Simulation summary

Co₄HfZrSi₄ [Cmmm] by PBEsol -> mean interatomic distance between zirconium and its 16 nearest neighbouring atoms 2.942 Å